According to HSE06, the Ga_Ge-N_Ge associate in alpha-Ge (at the measured lattice, charge -1, spin 1/2, about C3v symmetry, nucleus: Ge with 4 Ge at 2.44 to 2.50 Å, 2.5 Å from the atom with the most spin, mean of 6 alike) (remark: the cell is far too small for this state; sensitive to the k-mesh; rough, as it's sensitive to the k-mesh; the isotropic part lacks core polarization) has an isotropic component of the germanium-73 hyperfine tensor of -13.6 MHz and a uniaxial part (A∥ − A_iso)/2 of the Ge-73 hyperfine tensor of -0.70 MHz.